DFT (PBE) gives a neutral Na-on-Ta antisite in Na2TaNbO6 in R-3 (40-atom cell) a calculated widest gap near the Fermi level of 2.151 eV and a calculated gap between filled and empty levels of 0.000 eV.